DFT results

| Compound | Case | Method | Remark | Site-projected s spin magnetisation (PAW sphere) [electrons] | p-orbital spin population in the atom's PAW sphere [electrons] | d-orbital spin population in the atom's PAW sphere [electrons] |
|---|---|---|---|---|---|---|
| non-crystalline In–Ga–Zn oxide with [In]:[Ga]:[Zn] = 1:3:2 | Zn atom (neighbours O at 1.97, 1.97, 2.01 and 2.10 Å; nearest metal Ga at 3.11 Å; 3.7 Å from the defect) at an O vacancy holding one H (charge 0; as H on metal; the missing O was bonded to 2 Ga and 1 Zn; nearest metals Zn at 1.4 Å, Ga at 1.9 Å, Ga at 2.3 Å, Zn at 3.1 Å and Zn at 3.7 Å) | LAK on r2SCAN geometries | a learned potential made the glass; this form is never the stable one in HSE06 | 0.003 | 0.004 | 0.003 |
| amorphous InGaZnO4 quenched at 270 K/ps | In atom (neighbours O at 2.07, 2.07, 2.18, 2.21, 2.43 and 2.43 Å; nearest metal Zn at 2.93 Å; 7.57 Å from the defect) at an O vacancy holding one H (charge 0; as H on metal; the missing O was bonded to 2 In and 2 Zn; nearest metals Zn at 1.7 Å, Zn at 1.7 Å, In at 2.7 Å, Ga at 3.0 Å and In at 3.2 Å) | DFT-r2SCAN | a learned potential made the glass; the structure isn't a minimum in HSE06; it may ionize in a larger cell; this form is never the stable one in HSE06 | 0.002 | 0.000 | 0.000 |